First-principles data

non-crystalline SiO2 with 4.1 surface OH groups per square nanometer, reaction O-H* + SiH3(NiPr2) → O-SiH2(NiPr2)* + H2 (SiH3(NiPr2) = (diisopropylamino)silane), A = 1.45 nm² per cell by r²SCAN+rVV10 (remark: not checked against measurements; one patch of a glass that a learned potential made; the slab has a lower form) → reaction energy (from the separated reactants to the separated products) -1.54 eV, reaction energy (from the separated reactants to the separated products, with the surface annealed) -1.64 eV
amorphous Al2O3 with 7.2 OH per nm², reaction MoF6 → MoF5* + F* at a full inhibitor layer of (dimethylamino)trimethylsilane (bound by SiMe3(NMe2) + H* → SiC3H9* + C2H7N; 2.7 per nm²), 1.11 nm² cell by r²SCAN+rVV10 (remark: one patch of a glass that a learned potential made; the slab has a lower form) → reacting Mo-O distance at the transition state 1.86 Å, reacting F-Al distance at the transition state 1.77 Å, reacting Mo-F distance at the transition state 3.04 Å, reacting O-Al distance at the transition state 2.04 Å
O at the Σ9 (114)[1-10] symmetric tilt grain boundary in fcc Ir, one solute atom per 1.25 nm² by RPBE (remark: only its sign in r2SCAN was checked against measurements; the parted cell's thin grains changed as it relaxed) → Rice-Wang change in the work of separation per solute atom (negative if embrittling) (solute left where the cleavage finds it) -1.50 eV
HfO2 on Al2O3 (both amorphous), O atom (bonded to 3 Al at 1.73 to 1.89 Å; 1.8 Å from the defect's centre; 3.1 Å into the amorphous Al2O3 from the interface) at an O vacancy (charge +2; 1.9 Å into the amorphous Al2O3 from the interface) in a stack by r²SCAN ΔSCF on HSE06 geometries (remark: atoms' shifts narrowly missed their lab check; one small model of the interface; includes a wider rearrangement of the stack) → core-level O 1s binding-energy shift (relative to the same atom without the defect) 0.96 eV
vacancy-compensated Co-doped HfO2 (monoclinic, P21/c) with 9.38% Co on cation sites and 4.69% vacancies on O sites, fully relaxed Hf29Co3O61 supercell, one special quasi-random structure by HSE06 → mean static permittivity (at fixed strain) 16.1, lowest principal static permittivity (at fixed strain) 14.3, middle principal static permittivity (at fixed strain) 16.8, highest principal static permittivity (at fixed strain) 17.4
In3Sr (P63/mmc, #194), r2SCAN-optimized geometry by PBEsol → ballistic conductance per area (across the (0001) plane) 0.632 ×10¹⁵ S/m², ballistic conductance per area (across the (10-10) plane) 0.440 ×10¹⁵ S/m², ballistic conductance per area (across the (11-20) plane) 0.457 ×10¹⁵ S/m², ballistic conductance per area (across the (10-11) plane) 0.599 ×10¹⁵ S/m²
HF-mediated Sc–O bond scission in the Sc2O3 model cluster ScF2(H2O)-OSc(OH)2(H2O) in water, pathway with the entering group first bound to the metal, at 1 M etchant with 3 more explicit waters by ωB97M-V/C-PCM//B3LYP-D4 (remark: this method missed its lab check; includes the metal's uptake of water; the metal may hold too few waters; forms with a further bridge, which can be much lower, were left out) → Gibbs energy of the reactant complex relative to the separated reactants (25 °C) -84.6 kJ/mol, Gibbs energy of the first transition state relative to the separated reactants (Sc-F forms, 25 °C) -74.0 kJ/mol, Gibbs energy of the intermediate relative to the separated reactants (with the bond whole and a new group other than water on the metal, 25 °C) -149.6 kJ/mol, Gibbs energy of the product complex relative to the separated reactants (25 °C) -85.6 kJ/mol
O at a subsurface interstitial site of Ru(0001), most stable subsurface site within 2.15 Å of the surface, 1.7 O per nm² by rev-vdW-DF2 → largest displacement of a host atom 0.75 Å, strain energy of the host lattice 2.30 eV
H interstitial near the GeO2–Ge(001) interface, z = 0.8 Å into a-GeO2 (z = 0 at interface 1), nearest bonded atoms 1 O at q = +1 and 1 O at q = -1 by TASK (remark: one site in one model; shallow levels aren't counted; includes a wider rearrangement of the stack; the H stays a proton, with its electrons on the stack's own atoms) → stable charge with the Fermi level at the VBM of Ge 1 e, stable charge with the Fermi level at the CBM of Ge -1 e
Au monomer on W(110) by r²SCAN+rVV10 (remark: this method missed its lab check on metal adatoms) → adsorption energy from the free atom (negative if bound) -4.223 eV
gas-phase reaction SeMe(OtBu) → SeMe + OtBu by PBE0-D3(BJ) (remark: not checked against measurements) → bond dissociation enthalpy at 298 K 214.7 kJ/mol, reaction entropy at 298 K and 1 bar 169 J/(mol K)
antipolar orthorhombic (Pbca) HfO2 co-doped with 12.5 cat.% In and 12.5 cat.% Ta, fully relaxed Hf24In4Ta4O64 supercell, one special quasi-random structure by r²SCAN+rVV10 → mean Bader charge of In 2.04 e, mean Bader charge of Hf 2.73 e, mean Bader charge of Ta 3.04 e, mean Bader charge of O -1.34 e
anatase TiO2(001) hydroxylated to 4.7 terminal OH groups/nm², surface Ti atom (bonded to 4 O, and to S of the adsorbate; 1.5 Å below the adsorbate-free surface's top heavy atom) beside the adsorbed product of the step OH* + EtSH → SEt* + H2O, adsorbed at a surface density of 0.78 × 10¹⁴ per cm² by HSE06 ΔSCF on r²SCAN+rVV10 geometries (remark: its lab check passed, but had no case like this; the real surface's full reconstruction is left out; the product may have lower forms; less sure for a transition metal in a compound) → core-level Ti 2p3/2 binding-energy shift (relative to the substrate's own line) -0.89 eV
phosphosilicate glass with one P to eight Si (modelled as Si32P4O74), reaction P-O + HF → P-F + H-O of one molecule with one P-O bond, lowest found in a search over such bonds by PBE0-D3(BJ) on r²SCAN+rVV10 geometries (remark: the same calculation in r2SCAN+rVV10 missed its lab check on reaction energies; the glass is a bond-switching model) → reaction energy (from the free gas and the empty glass, negative if favourable) -0.57 eV
O-site F dopant in amorphous InGaZnO (In/Ga/Zn = 2/1/1), O position with an original first shell of Ga at 1.84 Å, Zn at 1.86 Å and In at 2.14 Å, EC − EF = 0, w.r.t. ½F2 and ½O2 by DD-PBE0 (remark: a learned potential made the glass; not checked against measurements; one site in one model; includes a lasting rearrangement of the glass) → formation energy (charge +1) -0.99 eV, formation energy (charge -1) 0.38 eV
gas-phase reaction P(SiH3)Cl2 → PCl2 + SiH3 by a collision-limit estimate on r²SCAN-D4//PBE0-D3(BJ) (remark: not checked against measurements) → log10 of an upper bound on the high-pressure rate constant in s⁻¹ (200 °C) -7.3, log10 of an upper bound on the high-pressure rate constant in s⁻¹ (300 °C) -2.9, log10 of an upper bound on the high-pressure rate constant in s⁻¹ (400 °C) 0.1
AlCl3 adsorbed on Si0.5Ge0.5(100)-(2×1), with one Cl on each dimer atom, coverage 0.82 per nm², intact by r²SCAN+rVV10 (remark: one random arrangement of the alloy) → net Bader charge on the adsorbate 0.00 e, vacuum level shift on adsorption 0.64 eV
gas-phase reaction Zr(allyl)(NMe2)3 → Zr(NMe2)3 + allyl by r²SCAN-D4//PBE0-D3(BJ) (remark: not checked against measurements) → bond dissociation enthalpy at 298 K 246.0 kJ/mol
WF6/fluorinated m-HfO2(-111) (18.3 F nm⁻²), 0.76 intact molecules per nm² by r²SCAN+rVV10 (remark: the surface is metastable, as it has a lower form; a bond of the surface opens) → net Bader charge on the adsorbate 0.02 e, vacuum level shift on adsorption -0.52 eV
antipolar orthorhombic HfO2 (space group Pbca) in which zirconium substitutes for 75% of the cations by filling consecutive cation layers one at a time (layers normal to b of the polar phase), Zr24Hf8O64 supercell, cell shape and volume relaxed to zero stress by LDA (remark: not checked against measurements) → energy relative to the polar Pca21 phase -14.5 meV per formula unit
amorphous phase of In-Ga-Zn-O with 1:2:1 cation stoichiometry, Zn atom (bonded to 4 O; 3.40 Å from the defect) at an O vacancy (charge 0; the missing O was bonded to 1 In, 1 Ga and 1 Zn; nearest metals Ga at 1.6 Å, Zn at 1.8 Å, In at 2.0 Å, Zn at 3.4 Å and Ga at 3.5 Å) by r²SCAN (remark: such values missed their lab check; a learned potential made the glass) → quadrupole coupling C_Q of ⁶⁷Zn 16.2 MHz, field-gradient asymmetry η 0.67
free-standing (111) slab of nonpolar orthorhombic (Pbcn) ZrO2 with 5 cation layers, Miller indices referred to a 5.0 × 5.6 × 5.2 Å cell, 2 H2O adsorbed per 48 Å² surface cell on each side by r²SCAN+rVV10 (remark: not checked against measurements; the Pbcn crystal isn't quite a minimum; it may have no barrier to the lower form; only metastable) → spacing between cation layers 1 and 2 (counted from the surface, mean of both faces) 3.075 Å, spacing between cation layers 2 and 3 (counted from the surface, mean of both faces) 3.062 Å
gas-phase unimolecular decomposition of the CF3CH2CF3 cation to CF3CH2CF2 + F⁺, parent molecule: 1,1,1,3,3,3-hexafluoropropane by ωB97M-V//ωB97X-D3(BJ) (remark: not checked against measurements) → dissociation energy at 0 K 10.21 eV
O diffusion along the bcc Mo Σ3[1-10](112) STGB by RPBE (remark: the same calculation in r2SCAN missed its lab check; the saddle lies below the minimum in this method, so it's no true barrier) → activation energy in the easiest direction minus the bulk's 0.95 eV, activation energy in the easiest direction minus the bulk's, plus the segregation energy -0.53 eV